First-principles data

At the optB88-vdW//rev-vdW-DF2 level, *CH₃N → *CH₃ + *N over Cu(111) (remark: not checked against measurements) shows a reaction energy relative to isolated adsorbed species, without coadsorbate interactions of 1.47 eV. According to r2SCAN+rVV10//rev-vdW-DF2, HCOOH(ads) → COOH(ads) + H(ads) on Mo(110) at an O precoverage of 6.2 nm⁻² (A = 1.12 nm²) (remark: not checked against measurements; the layer rearranges into a higher form than its reference, and a lower one may exist) has a reaction energy relative to isolated adsorbed species, without coadsorbate interactions of -0.56 eV. According to rev-vdW-DF2 on r2SCAN+rVV10 geometries, the reaction Si-O + H2 → Si-H + H-O of one molecule with one Si-O bond in a-SiO₂ (for one representative 1.63 Å Si–O bond, attacked Si coordinated by 4 O, leaving O by 2 Si, Si–O–Si angle 128°) (remark: the same calculation in r2SCAN+rVV10 missed its lab check on reaction energies; a learned potential made the glass) has an overall reaction energy from the free gas molecule and guest-free glass to the product (negative if downhill) of 1.57 eV. According to optB88-vdW//rev-vdW-DF2, CHOH(ads) → COH(ads) + H(ads) on Al-terminated γ-TiAl(110) (remark: not checked against measurements) has a reaction energy relative to isolated adsorbed species, without coadsorbate interactions of -0.59 eV. According to r2SCAN+rVV10//rev-vdW-DF2, the reaction NH2* + NH* → NH3* + N* on Mo/N-terminated β-Mo2N(001) (remark: not checked against measurements; the program warned about an electronic state) has a reaction energy relative to isolated adsorbed species, without coadsorbate interactions of 0.21 eV. According to r2SCAN+rVV10, the reaction SnCl4(g) + H* → SnCl3* + HCl(g) (exchange with a surface group; the two bonds swap partners) at a surface Si atom on H-covered Si(111) (1.15 nm² cell) (remark: not checked against measurements; other bonds change too) has a ΔE_rxn (separated reactants → separated products) of -0.21 eV, an E(adsorbed products before desorption) − E(separated reactants) of -0.47 eV and an energy cost of releasing the product molecule from the surface into the gas phase of 0.26 eV. According to ωB97M-V//r2SCAN+rVV10, the reaction [C2H5O]* + Hf(OtBu)4 → OtBu* + [C2H5O]Hf(OtBu)3 (Hf(OtBu)4 = tetrakis(tert-butoxo)hafnium) at a full inhibitor layer of ethanol (bound by EtOH + OH* → C2H5O* + H2O; 5.9 per nm²) on amorphous HfO₂ with 6.7 OH per 100 Å² of surface (supercell area of 1.19 nm²) (remark: not checked against measurements; in the adsorbed product the ligand only bridges to the surface; one patch of a glass that a learned potential made) has a ΔE_rxn (separated reactants → adsorbed products) of 1.29 eV. At the rev-vdW-DF2 level, the reaction CH2CH* → CH2* + CH* on Rh(211) (remark: not checked against measurements) shows a reaction energy relative to isolated adsorbed species, without coadsorbate interactions of -0.23 eV. According to RPBE//rev-vdW-DF2, tmm ligand loss from Ru(tmm)(CO)* to give Ru(CO)* and tmm* on Ru(10-15) (tmm: trimethylenemethane) (remark: this method puts whole depositions too far uphill) has a reaction energy relative to isolated adsorbed species, without coadsorbate interactions of 0.02 eV. According to optB88-vdW//rev-vdW-DF2, the reaction Ti(N(CH3)2)2(NH3)(Cp)* → Ti(N(CH3)2)2(Cp)* + NH3* on N/Ti-terminated TiN(100) (remark: this method puts whole depositions too far uphill) has a reaction energy relative to isolated adsorbed species, without coadsorbate interactions of -1.15 eV. According to r2SCAN+rVV10, the reaction N-SiH2(NEt2)* + N → N-SiH2(NEtCHMe)* + NH (hydrogen abstraction by a radical; following N-H* + SiH2(NEt2)2 → N-SiH2(NEt2)* + HNEt2; the grafted Si is bonded to one NH of the surface) on NH₂/NH-terminated β-Si₃N₄(0001) (6.0 and 6.0 nm⁻², respectively) (simulation cell of area 1.50 nm²) (remark: not checked against measurements) has a ΔE_rxn (separated reactants → separated products) of 0.35 eV, an E(adsorbed products before desorption) − E(separated reactants) of 0.15 eV and an energy cost of releasing the product molecule from the surface into the gas phase of 0.20 eV. At the RPBE//rev-vdW-DF2 level, the reaction Mo((CH3)3CN)* → Mo(CH3C(CH2)(CH3)N)* + H* on Si-terminated hexagonal MoSi2(10-11) (remark: this method puts whole depositions too far uphill) shows a reaction energy relative to isolated adsorbed species, without coadsorbate interactions of 0.02 eV.